DFT results

Q: What does r²SCAN+rVV10 with HSE06 band edges give for the Si₂CN₄ (100) (Aea2)/Sr₄As₂O (001) (I4/mmm) heterointerface?
A: The valence band offset E_v(film) − E_v(substrate) is -3.40 eV and the conduction band offset E_c(film) − E_c(substrate) is 0.62 eV.

Q: What does r²SCAN+rVV10 with HSE06 band edges give for the Ca₂AsI (101̄4) (R3̄m)/Th₃P₄ (100) (I4̄3d) heterointerface?
A: The valence band offset E_v(film) − E_v(substrate) is -0.34 eV and the conduction band offset E_c(film) − E_c(substrate) is 1.22 eV.

Task: estimate the r²SCAN+rVV10 with HSE06 band edges result for the Ca₂SiO₄ (100) (Pnma)/Ba₃As₁₄ (010) (P2₁/c) heterointerface.
Answer: valence band offset E_v(film) − E_v(substrate) -3.18 eV and conduction band offset E_c(film) − E_c(substrate) 0.99 eV

Q: What does r²SCAN+rVV10 with HSE06 band edges give for the RbN₃ (100) (I4/mcm)/Bi₂Se₃ (0001) (R3̄m) heterointerface?
A: The valence band offset E_v(film) − E_v(substrate) is -0.40 eV.